Calculated properties

Task: estimate the LAK on r²SCAN geometries result for an O atom (bonded to 3 In and 1 Ga; 3.02 Å from the defect) at interstitial H (charge +1; as a hydroxyl; nearest metals Ga at 2.4 Å, Zn at 2.7 Å, In at 2.7 Å, Ga at 2.8 Å and In at 3.0 Å) in amorphous mixed oxide of indium, gallium and zinc in the atomic proportions 1:2:1 (remark: such values missed their lab check; a learned potential made the glass).
Answer: electric quadrupole coupling constant C_Q of the O-17 nucleus 1.51 MHz

Task: estimate the DFT (r2SCAN) result for an O atom (bonded to 2 Ga and 1 Zn; 3.02 Å from the defect) at an O vacancy holding two H (charge 0; as two H on metals; the missing O was bonded to 2 Ga and 1 Zn; nearest metals Ga at 1.7 Å, Ga at 1.9 Å, Zn at 3.4 Å, In at 3.9 Å and Ga at 4.1 Å) in amorphous InGaZnO4 of low density (5.24 g/cm³) (remark: such values missed their lab check; a learned potential made the glass).
Answer: electric quadrupole coupling constant C_Q of the O-17 nucleus 4.90 MHz and quadrupolar asymmetry parameter ηQ 0.50

Q: What does LAK on r²SCAN geometries give for an O atom (bonded to 4 Zn; 3.01 Å from the defect) at an O vacancy holding one H (charge -1; as H on metal; the missing O was bonded to 4 Zn; nearest metals Zn at 1.6 Å, Zn at 1.8 Å, Zn at 1.9 Å, Zn at 2.1 Å and Zn at 2.9 Å) in amorphous ternary oxide containing gallium and zinc in a mole ratio of 1 to 2 (remark: such values missed their lab check; a learned potential made the glass; it may ionize in a larger cell; metals trap two of the electrons, and in HSE06 such forms are almost never as stable as charge +1)?
A: The electric quadrupole coupling constant C_Q of the O-17 nucleus is -2.44 MHz.

Task: estimate the r²SCAN with semicore states result for an O atom (bonded to 2 In and 2 Zn at 1.94 to 2.20 Å) in amorphous ternary oxide containing indium and zinc in a mole ratio of 1 to 2 (pristine, quenched model 2) (remark: such values missed their lab check; a learned potential made the glass; the sign means little, as η is near 1).
Answer: electric quadrupole coupling constant C_Q of the O-17 nucleus -1.29 MHz